Computed values

## lanthanum iron silicide LaFeSi [P4/nmm, tetragonal], (100)-oriented surface, t_film = 4.0 Å
DFT (PBEsol) results
γ_surf: 1.42 J/m2

## (010)-oriented AlGaNP surface [Cm, monoclinic], t_film = 5.2 Å
PBE+D3 results
remark: doubtful: it includes the strain energy of another functional's geometry
γ_surf: 1.12 J/m2

## potassium barium antimonide K5Ba2Sb3 [I4/mmm, tetragonal], (100)-oriented surface, t_film = 5.8 Å
DFT (PBEsol) results
γ_surf: 0.25 J/m2

## (100)-oriented CGe4Si5 surface [Imm2, orthorhombic], t_film = 7.5 Å
DFT (r2SCAN) results
remark: doubtful: it includes the strain energy of another functional's geometry
γ_surf: 1.20 J/m2

## WMoSi4 [Cmme], (110) surface, 3.9 Å film
PET-MAD-S 1.6 (machine-learned potential) results
γ_surf: 2.56 J/m2

## (100)-oriented BiSbSe3 surface [Pnma, orthorhombic], t_film = 5.8 Å
DFT (PBEsol) results
γ_surf: 0.12 J/m2

## (11-20)-oriented ClHK2 surface [R-3m, rhombohedral], t_film = 4.3 Å
PET-OMAD-S (machine-learned potential) results
γ_surf: 0.22 J/m2

## (11-20)-oriented AsGaInN surface [P3m1, trigonal], t_film = 5.7 Å
DFT (LDA) results
remark: doubtful: it includes the strain energy of another functional's geometry
γ_surf: 0.81 J/m2

## scandium vanadium silicide ScVSi2 [Pmc21, orthorhombic], (010)-oriented surface, t_film = 15.1 Å
PET-OMat-S (machine-learned potential) results
γ_surf: 1.60 J/m2

## (100)-oriented FeB-type SiTi surface, t_film = 9.8 Å
DFT (PBE) results
γ_surf: 2.31 J/m2

## (11-20)-oriented AsIn2P surface [R3m, rhombohedral], t_film = 8.6 Å
PET-OMAD-S (machine-learned potential) results
γ_surf: 0.59 J/m2

## VNbS4 [Cmmm], (010) surface, 4.1 Å film
DFT (PBE) results
remark: doubtful: it includes the strain energy of another functional's geometry
γ_surf: 0.58 J/m2

## (001)-oriented monoclinic LaO4Ta surface, t_film = 3.8 Å
DFT (LDA) results
γ_surf: 0.97 J/m2

## chalcopyrite ZnGeAs2 [I-42d], (110) surface, 8.1 Å film
optB86b-vdW results
remark: doubtful: it includes the strain energy of another functional's geometry
γ_surf: 0.76 J/m2

## (110)-oriented InSb-I surface, t_film = 9.4 Å
PET-OMAD-S (machine-learned potential) results
γ_surf: 0.42 J/m2

## scandium indium nitride Sc3InN4 [R-3m, rhombohedral], (11-20)-oriented surface, t_film = 4.8 Å
PET-MAD-S 1.6 (machine-learned potential) results
γ_surf: 2.91 J/m2

## Rh-Co compound RhCo [R-3m, rhombohedral], (10-10)-oriented surface, t_film = 4.5 Å
MACE-MPA-0 (machine-learned potential) results
γ_surf: 2.13 J/m2

## (010)-oriented alpha-CV2 surface, t_film = 11.5 Å
PET-OMAD-S (machine-learned potential) results
γ_surf: 3.47 J/m2

## titanium cobalt silicide TiCoSi4 [Amm2, orthorhombic], (010)-oriented surface, t_film = 3.5 Å
DFT (PBEsol) results
γ_surf: 1.64 J/m2

## Ti4MoN5 [C2/m], (100) surface, 12.9 Å film
DFT (PBEsol) results
γ_surf: 2.94 J/m2

## tantalum niobium phosphide TaNbP2 [Imm2, orthorhombic], (100)-oriented surface, t_film = 8.3 Å
PET-OMat-S+D3(BJ) (machine-learned potential) results
γ_surf: 3.36 J/m2

## Ni-Cu compound NiCu2 [Fm-3m, cubic], (111)-oriented surface, t_film = 15.9 Å
DFT (r2SCAN) results
remark: doubtful: it includes the strain energy of another functional's geometry
γ_surf: 1.18 J/m2

## tantalum vanadium carbide TaVC2 [P4/mmm, tetragonal], (110)-oriented surface, t_film = 8.7 Å
DFT (PBEsol) results
remark: doubtful: it includes the strain energy of another functional's geometry
γ_surf: 1.73 J/m2

## Fe-Co compound Fe3Co2 [Fmmm, orthorhombic], (010)-oriented surface, t_film = 3.9 Å
DFT (r2SCAN) results
remark: doubtful: it includes the strain energy of another functional's geometry
γ_surf: 2.46 J/m2